Computed values

PBEsol+DMFT gives a neutral S vacancy (next to 1 Mn) in MnTe2S6 (space group C2/m) (27-atom cell) a largest lasting moment of a d shell in the paramagnet of 4.011 μB and a largest instantaneous moment of a d shell of 4.130 μB.
HSE06 gives N-site C (next to 2 Nb and 3 Ta) in TaNbN2 (space group P321, #150) (1 in 18) (remark: doubtful: it includes the strain energy of another functional's geometry) a substitution energy of 1.36 eV.
OFR2 predicts that Ta2MoCo9 (0001) (space group P-3m1, #164) (18.6 Å film) (remark: doubtful: it includes the strain energy of another functional's geometry) has a surface energy of 2.94 J/m².
TASK predicts that a neutral Nb-on-Mn antisite in NbMnRu2 (space group P4/mmm) (32-atom cell) has a density of states within about 0.4 eV of the Fermi level of 0.455 states/eV per atom, a spin polarisation near the Fermi level of 48.13 %, a net spin moment of the cell of 30.82 μB and a largest spin moment on one atom of 4.079 μB.